Computed values

HSE06-D3(BJ)//r2SCAN+rVV10 gives H2 adsorbed on β-Si3N4(0001) with 6.0 OH and 6.0 NH per nm², carrying the product of O-H* + RuCpEt(CO)2 → O-Ru(C5H5)(CO)2* + C2H6 (lateral cell area: 1.50 nm²) (remark: not checked against measurements; the slab has a lower form) an energy change on adsorption of the intact molecule (negative if bound) of -0.10 eV. optB88-vdW//r2SCAN+rVV10 predicts that HfCl4 adsorbed on a full inhibitor layer of benzoic acid (bound by PhCOOH → C7H5O2* + ½ H2; 2.0 per nm²), less one molecule per cell, on clean W(110) (lateral cell area: 1.48 nm²) (remark: not checked against measurements) has an energy change on adsorption of the intact molecule (negative if bound) of -3.18 eV. r2SCAN+rVV10 predicts that tricarbonyl(trimethylenemethane)ruthenium adsorbed on a full inhibitor layer of aniline (bound by aniline + OH* → C6H6N* + H2O; 2.7 per nm²), less one molecule per cell, on amorphous MoO3 with 4.1 OH per nm² (a model of molybdenum's native oxide) (1.46 nm² cell) (remark: not checked against measurements; one patch of a glass that a learned potential made) has an energy change on adsorption of the intact molecule (negative if bound) of -0.99 eV. ωB97M-V//r2SCAN+rVV10 predicts that tetrakis(ethylmethylamido)hafnium adsorbed on a full inhibitor layer of ethanol (bound by EtOH + OH* → C2H5O* + H2O; 5.9 per nm²), less one molecule per cell, on a-HfO₂ slab with 6.7 surface OH per nm² (lateral cell area: 1.19 nm²) (remark: not checked against measurements; crowded by its periodic images; one patch of a glass that a learned potential made) has an energy change on adsorption of the intact molecule (negative if bound) of -1.14 eV. rev-vdW-DF2//r2SCAN+rVV10 gives GaCl3 adsorbed on a full inhibitor layer of butanethiol (bound by BuSH → C4H9S* + ½ H2; 5.6 per nm²) on clean TiN(100) (lateral cell area: 1.78 nm²) (remark: not checked against measurements; the reference layer relaxed to a lower form) an energy change on adsorption of the intact molecule (negative if bound) of -0.33 eV. rev-vdW-DF2//r2SCAN+rVV10 predicts that MoCl5 adsorbed on a full inhibitor layer of isopropanol (bound by iPrOH + OH* → C3H7O* + H2O; 3.6 per nm²) on amorphous Al2O3 with 7.2 OH per nm² (1.11 nm² cell) (remark: not checked against measurements; one patch of a glass that a learned potential made; the slab has a lower form) has an energy change on adsorption of the intact molecule (negative if bound) of -0.37 eV. optB88-vdW//r2SCAN+rVV10 predicts that tris(tert-butoxy)(hydroxy)silane adsorbed on a full inhibitor layer of (dimethylamino)trimethylsilane (bound by SiMe3(NMe2) + H* → SiC3H9* + C2H7N; 2.8 per nm²), less one molecule per cell, on a-SiO₂ slab with 4.1 surface OH per nm² (lateral cell area: 1.45 nm²) (remark: not checked against measurements; one patch of a glass that a learned potential made; the slab has a lower form) has an energy change on adsorption of the intact molecule (negative if bound) of -1.30 eV. rev-vdW-DF2//r2SCAN+rVV10 predicts that tricarbonyl(1,3-cyclohexadiene)ruthenium adsorbed on a full inhibitor layer of acetic acid (bound by AcOH → C2H3O2* + ½ H2; 6.7 per nm²), less one molecule per cell, on clean Cu(111) (lateral cell area: 1.48 nm²) (remark: not checked against measurements) has an energy change on adsorption of the intact molecule (negative if bound) of -0.54 eV.